Computed values

With PBEsol, we obtain for ordered SnZr₀.₅Ti₀.₅O₃ (space group I4mm, tetragonal) (remark: doubtful) an average distance from the Zr site to its 5 nearest neighbors of 2.039 angstrom.